Computed values

Compound	System	Functional	Remark	Segregation energy from a substitutional site in bulk Rh (negative if bound) [eV]
fcc Rh symmetric tilt Σ5 (310)/[001] GB with Co solute	substituted for Rh where the boundary is most open, one solute atom per 0.91 nm² of grain boundary	r²SCAN	this method missed its lab check	0.06